Computed values

compound	space group	case	method	remark	result
Co(0001)-supported Bi3 cluster	-	lowest in energy among the flat-lying isomers	RPBE	-	minimum intra-cluster Bi-Bi bond length 3.25 Å; shortest bond length to surface Co 2.61 Å; total Bader charge of the cluster 0.34 e; cluster net spin magnetic moment from Hirshfeld analysis 0.3 Bohr magnetons; cluster–substrate binding energy excluding the relaxation of the detached cluster (positive = bound) 5.54 eV
monoclinic ZrO₂	P2₁/c	vacancy–H complex (V_O–Hᵢ), charge -2, spin 1/2, on the O site with 4 Zr at a mean 2.21 Å, about C1 symmetry, nucleus: Zr with 6 O at 2.08 to 2.27 Å, 3.44 Å from the atom with the most spin	r2SCAN on HSE06 geometries	hardly checked against measurements for such a metal; much of the isotropic part may be the PAW potential's error; the isotropic part is numerically unsure by about 3 MHz; the orbital term is left out, and may be large; the isotropic part lacks core polarization; in a test radical the isotropic part was over 25% off the all-electron value	⁹¹Zr isotropic hyperfine coupling constant -25.7 MHz